Computed values

DFT-r2SCAN predicts that hexagonal close-packed magnesium (+3% (0001) biaxial strain, out-of-plane dimension fixed) has a bulk resistivity × MFP, basal plane of 10.41 10⁻¹⁶ Ω m², a ρλ along the c-axis of 10.21 10⁻¹⁶ Ω m² and an average in-plane stress (σ_xx + σ_yy)/2 (tensile > 0) of 2.503 GPa.
DFT-PBEsol gives WGeC₂ [P3m1] (lattice fixed to that of WSiC₂) a bulk resistivity × MFP, basal plane of 17.26 10⁻¹⁶ Ω m² and a ρλ along the c-axis of 18.59 10⁻¹⁶ Ω m².
DFT-r2SCAN gives 1T-LiTiS2 [P-3m1] a bulk resistivity × MFP, basal plane of 10.45 10⁻¹⁶ Ω m² and a ρλ along the c-axis of 78.92 10⁻¹⁶ Ω m².
DFT-r2SCAN gives aluminum (Al) [I4₁/amd] a bulk resistivity × MFP, basal plane of 5.114 10⁻¹⁶ Ω m² and a ρλ along the c-axis of 4.551 10⁻¹⁶ Ω m².
DFT-PBEsol predicts that rock-salt lanthanum monosulfide (biaxially strained by -2.4% in the (001) plane) has a bulk resistivity × MFP, basal plane of 10.44 10⁻¹⁶ Ω m², a ρλ along the c-axis of 11.61 10⁻¹⁶ Ω m², an energy difference ΔE with respect to the unstrained lattice of 23.38 meV per atom and an average in-plane stress (σ_xx + σ_yy)/2 (tensile > 0) of -6.798 GPa.
DFT-PBE predicts that rock-salt zirconium nitride (+3.6% (001) biaxial strain, out-of-plane dimension fixed) has a bulk resistivity × MFP, basal plane of 7.311 10⁻¹⁶ Ω m², a ρλ along the c-axis of 6.757 10⁻¹⁶ Ω m², an energy difference ΔE with respect to the unstrained lattice of 53.34 meV per atom and an average in-plane stress (σ_xx + σ_yy)/2 (tensile > 0) of 17.90 GPa.
DFT-r2SCAN predicts that Nb₂TaC₃ [P3̄m1] has a bulk resistivity × MFP, basal plane of 8.008 10⁻¹⁶ Ω m², a ρλ along the c-axis of 8.528 10⁻¹⁶ Ω m², a ν_H of 0.224, a longitudinal sound velocity v_l (polycrystalline) of 7.824 km s⁻¹, an isotropic aggregate V_S of 4.667 km s⁻¹ and an elastic-constant Debye temperature T_D of 687.3 K.
DFT-PBE predicts that TaWC [P3m1] has a bulk resistivity × MFP, basal plane of 11.80 10⁻¹⁶ Ω m² and a ρλ along the c-axis of 10.01 10⁻¹⁶ Ω m².
DFT-PBEsol gives NiAs-type IrSn (biaxially strained by +1.6% in the (0001) plane) a bulk resistivity × MFP, basal plane of 9.937 10⁻¹⁶ Ω m², a ρλ along the c-axis of 13.48 10⁻¹⁶ Ω m², an energy difference ΔE with respect to the unstrained lattice of 7.334 meV per atom and an average in-plane stress (σ_xx + σ_yy)/2 (tensile > 0) of 3.652 GPa.
DFT-r2SCAN predicts that kotulskite (palladium monotelluride) (+1.5% (0001) biaxial strain, out-of-plane dimension fixed) has a bulk resistivity × MFP, basal plane of 13.05 10⁻¹⁶ Ω m², a ρλ along the c-axis of 7.333 10⁻¹⁶ Ω m², an energy difference ΔE with respect to the unstrained lattice of 7.014 meV per atom and an average in-plane stress (σ_xx + σ_yy)/2 (tensile > 0) of 3.336 GPa.
DFT-PBEsol gives AlB2-type scandium diboride [P6/mmm] a bulk resistivity × MFP, basal plane of 9.124 10⁻¹⁶ Ω m² and a ρλ along the c-axis of 11.14 10⁻¹⁶ Ω m².